PBEsol predicts that the (110) surface of ZrSiO4 [I41/amd] (9.4 Å film) has a CBM depth below vacuum of 3.56 eV. PBE gives a 2D sheet of Bi2Se2Te a CBM depth below vacuum of 4.88 eV. PBE predicts that an In3P2Sb(100) slab [I-4m2] (4.4 Å film) has a CBM depth below vacuum of 3.71 eV. LDA gives a 2H-aluminum nitride(10-10) slab (10.8 Å film) a CBM depth below vacuum of 3.14 eV. Measurements on AlN (wurtzite, P63mc) find an electron affinity of 1.9 eV (298 K).